compound  space group  method  remark  highest phonon wavenumber at q = 0 (without LO–TO splitting) [cm^-1]
CaTiO3 (calcium titanate)  Amm2, orthorhombic  DFT (PBEsol)  without LO-TO splitting  636